Te6O11Cl2 (Cmcm): calculated and measured properties

### Density
| source | value | notes |
|---|---|---|
| r2SCAN+rVV10 | 5.52 g/cm³ | calculated |
| lab | 5.52 g/cm³ | X-ray density |